Q: What does r²SCAN give for O8 Sc3 Y1 (space group Cm) ((010) biaxial strain, ε = -0.8%)?
A: The lattice parameter a is 12.76 angstrom, the b-axis lattice constant is 3.492 angstrom, the unit cell dimension c is 6.568 angstrom, the mass density is 4.401 g/cm3, the average nearest-neighbor distance is 1.895 angstrom and the shortest Sc nearest-neighbour distance is 2.045 angstrom.

Task: estimate the DD-r2SCANH result for Cd3 Hg1 S2 Se2 (space group R3m).
Answer: theoretical E$_{g}$ 1.2 eV

Q: What does LDA give for Al1 O2 S1 Y1 (space group P4mm)?
A: The stiffness matrix element C33 is 189.4 GPa, the stiffness matrix element C44 is 50.07 GPa, the VRH Poisson's ratio is 0.267, the polycrystalline P-wave velocity is 7.326 km/s, the speed of sound (shear waves, polycrystal) is 4.132 km/s and the Debye temperature derived from elastic moduli is 567.7 K.

Q: What does r²SCAN give for C4 Ru2 V1 W1 (space group Pmm2)?
A: The cell volume per atom is 10 A^3/atom.

Task: estimate the PBEsol result for Ca2 Cu4 S1 Se3 (space group Cm).
Answer: K$_{0}$ 76 GPa

Q: What does HSE06 give for Gd1 O12 Sc5 Te1 (space group P1)?
A: The formation enthalpy is -3.2 eV atom⁻¹.

Q: What does r²SCAN give for Ca1 Hf1 O6 Pb1 Zr1 (space group Cm)?
A: The direction-averaged hole mass m$_{h}$ (harmonic mean) is 1.805 m₀ and the highest zone-center phonon frequency of the computed cell is 790.5 cm⁻¹.

Task: estimate the PBEsol result for Ga2MoWO8F2 (space group P-4m2) (-0.8% uniaxial strain along [100]) (remark: without LO-TO splitting).
Answer: top zone-centre optical mode 1010 cm⁻¹

Q: What does PBEsol give for In4AlAs3Sb2 (space group R3m)?
A: The N(E) within ~0.2 eV of E$_{F}$ is 0.040 states/eV per atom, the G$_{VRH}$ is 24.23 GPa, the E$_{Hill}$ is 62.79 GPa, the stiffness matrix element C11 is 86.54 GPa, the stiffness matrix element C12 is 35.26 GPa and the stiffness matrix element C13 is 30.09 GPa.

Task: estimate the r²SCAN result for YAlO3 (space group Pmc21).
Answer: lattice parameter a 3.470 angstrom, b-axis lattice constant 5.696 angstrom, unit cell dimension c 5.534 angstrom, mass density 4.975 g/cm3 and average nearest-neighbor distance 1.915 angstrom
When YAlO3 (orthorhombic, Pnma) is measured, the density is 5.35 g/cm³ (single crystal, undoped).

Task: estimate the GW (G0W0 from PBEsol) result for wurtzite cadmium selenide (uniaxially strained by +1% along [1-100]).
Answer: theoretical E$_{g}$ 1.2 eV
When unstrained CdSe (hexagonal, P63mc) is measured, the band gap is 1.7 eV.

Q: What does r²SCAN give for B2 O6 Pt1 Sr1 (space group R-3) (pressurized to 8 GPa)?
A: The relative volume change is -5.615 %.